| formula | space group | functional | remark | density of states within about 0.4 eV of the Fermi level [states/eV per atom] | spin polarisation near the Fermi level [%] |
|---|---|---|---|---|---|
| NaRuO3 | #167 | mTASK | not the ground state | 0.341 | 56.66 |